Calculated properties

| formula | space group | case | theory | result |
|---|---|---|---|---|
| Zr2MoGe2 | P4/mbm | +1% biaxial strain in the (100) plane | PBEsol+DMFT | calculated bandgap energy 0.00 eV |
| Co3Cu4 | No. 160 | - | PET-OMat-S (machine-learned potential) | G_Hill 65.93 GPa; E_Hill 174.2 GPa; C11 285.4 GPa; C12 123.6 GPa; C13 89.88 GPa; C33 285.5 GPa |
| Y4CoCuS2 | Amm2 | -1.5% biaxial strain in the (001) plane | DFT (r2SCAN) | lattice parameter a 3.895 Å; b lattice parameter 3.791 Å; c lattice constant 22.38 Å; ρ_calc 5.450 g/cm3; mean nearest-neighbor separation 2.676 Å; min. Cu–1NN distance 2.465 Å |
| corundum-type Mg4Ta2O9 | No. 165 | biaxial ε∥ = -2%, (11-20) plane | SevenNet-l3i5 (machine-learned potential) | E(ε) − E(0) 7.532 meV per atom; average in-plane stress (tensile positive) -5.536 GPa |